When CsCl-type SnSb is calculated with SevenNet-0 (machine-learned potential), the energy relative to the P6/mmm structure is 55.95 meV/atom. We ran revPBE on WS$_3$ [P4/nmm, tetragonal] (remark: doubtful: it includes the strain energy of another functional's geometry) and found that its energy relative to the P6/mmm structure is -62.23 meV/atom. When Ti [Fm-3m, cubic] is calculated with GFN1-xTB (tight binding), the energy relative to the P6/mmm structure is -164.8 meV/atom. We ran MACE-MPA-0 (machine-learned potential) on LaZn$_3$Si$_2$ [P6/mmm, hexagonal] (initial space group P63/m) and found that its energy relative to the P6/mmm structure is 0.00 meV/atom.